Calculated properties

1. Sr2BiScO6 (P21/c, #14): r²SCAN's bands and phonons, by Fröhlich's formula Fröhlich coupling constant α of the more strongly coupled carrier 6.0